First-principles data

amorphous Al$_{2}$O$_{3}$ surface bearing 7.2 OH groups per nm², reaction O-H* + Ru(chd)(CO)3 → O-Ru(CO)3(chd·H)* (Ru(chd)(CO)3 = tricarbonyl(1,3-cyclohexadiene)ruthenium), A = 1.11 nm², P = 10 Pa by transition-state theory on optB88-vdW//r2SCAN+rVV10 (remark: r2SCAN+rVV10 missed its lab check on sticking probabilities; a lower path may exist; one patch of a glass that a learned potential made; the slab has a lower form; with estimated vibrations) -> base-10 logarithm of the unimolecular rate constant from the adsorbed state in s⁻¹ at 250 °C -4.4
amorphous HfO$_{2}$ surface bearing 6.7 OH groups per nm², reaction [C6H13S]* + HfCl4 → Cl* + [C6H13S]HfCl3 at a full inhibitor layer of hexanethiol (bound by HexSH + OH* → C6H13S* + H2O; 4.2 per nm²), less one molecule per cell,, A = 1.19 nm², P = 10 Pa by transition-state theory on rev-vdW-DF2//r2SCAN+rVV10 (remark: not checked against measurements; a lower path may exist; from a constrained structure, not a true saddle; one patch of a glass that a learned potential made; the products lie above the transition state; the top may be a constrained point on the way into the layer; with estimated vibrations) -> base-10 logarithm of the unimolecular rate constant from the adsorbed state in s⁻¹ at 250 °C 1.7
non-crystalline Si$_{3}$N$_{4}$ with 4.3 surface NH$_{2}$ and 4.3 surface NH per square nanometer, reaction Mo(CO)6 → MoC6O6(NH2)* (in which the surface's Si-N bond parts, with what it took from the surface in brackets) at a full inhibitor layer of HCOOH (bound by HCOOH + NH2* → CHO2* + NH3; 4.3 per nm²), less one molecule per cell,, A = 1.16 nm², P = 10 Pa by transition-state theory on rev-vdW-DF2//r2SCAN+rVV10 (remark: not checked against measurements; an unconfirmed saddle; its edge-sharing tetrahedra may be unusually reactive; one patch of a glass that a learned potential made; the slab has a lower form; with estimated vibrations) -> base-10 logarithm of the unimolecular rate constant from the adsorbed state in s⁻¹ at 250 °C -2.0
bare W(110), reaction Mo(NtBu)2(NMe2)2 → Mo(NtBu)2(NMe2)* + NMe2* (Mo(NtBu)2(NMe2)2 = bis(tert-butylimido)bis(dimethylamido)molybdenum) at a full inhibitor layer of ethanol (bound by EtOH → C2H5O* + ½ H2; 6.7 per nm²), 1.48 nm² cell, gas at 10 Pa by transition-state theory on optB88-vdW//r2SCAN+rVV10 (remark: not checked against measurements; a higher saddle may lie on the way; an unconfirmed saddle; the inhibitors move aside, over an unknown barrier; with estimated vibrations) -> base-10 logarithm of the unimolecular rate constant from the adsorbed state in s⁻¹ at 250 °C -30.3
model SiOCH: methylated a-SiO$_{2}$, 2.8 Si-CH$_{3}$ nm⁻², 1.4 OH nm⁻², reaction [C2H2O2]H* + RuO4 → [C2H2O2]ORuO2(OH)* at a full inhibitor layer of acetic acid (bound by AcOH + OH* → C2H3O2* + H2O; 0.7 per nm²), A = 1.45 nm², P = 10 Pa by transition-state theory on rev-vdW-DF2//r2SCAN+rVV10 (remark: not checked against measurements; one patch of a glass that a learned potential made; the slab may have a lower form; with estimated vibrations) -> base-10 logarithm of the unimolecular rate constant from the adsorbed state in s⁻¹ at 250 °C -0.5
TiN (100), bare, reaction pyrrole → C4H4N* + H* (by C-H scission, with the H going to the surface's N), A = 1.16 nm², P = 10 Pa by transition-state theory on rev-vdW-DF2//r2SCAN+rVV10 (remark: this method missed its lab check on sticking probabilities; its electronic state is in doubt; with estimated vibrations) -> base-10 logarithm of the unimolecular rate constant from the adsorbed state in s⁻¹ at 250 °C 1.9
clean Ru(0001) surface, reaction HfCp(NMe2)3 → Hf(C5H5)(NMe2)2* + NMe2* (HfCp(NMe2)3 = (cyclopentadienyl)tris(dimethylamido)hafnium) at a full inhibitor layer of butanal (bound by butanal → C4H7O* + ½ H2; 3.8 per nm²), less one molecule per cell,, A = 1.57 nm², P = 10 Pa by transition-state theory on optB88-vdW//r2SCAN+rVV10 (remark: not checked against measurements; from a constrained structure, not a true saddle; the inhibitors move aside, over an unknown barrier; the top may be a constrained point on the way into the layer; with estimated vibrations) -> base-10 logarithm of the unimolecular rate constant from the adsorbed state in s⁻¹ at 250 °C -1.1
hydroxylated monoclinic ZrO2(-111), with 4.5 bridging OH per nm², carrying the product of Mo(CO)6 → Mo(CO)5* + CO, reaction Mo(CO)5* + H2 → Mo(CO)4(H2)* + CO, A = 1.33 nm², P = 10 Pa by transition-state theory on HSE06-D3(BJ)//r2SCAN+rVV10 (remark: not checked against measurements; the ligand could probably leave far faster unaided) -> base-10 logarithm of the unimolecular rate constant from the adsorbed state in s⁻¹ at 250 °C 3.4